Calculated properties

[r2SCAN] Ba5Ga4Se10 (C2, monoclinic), (110) surface plane: γ_surf = 0.41 J/m²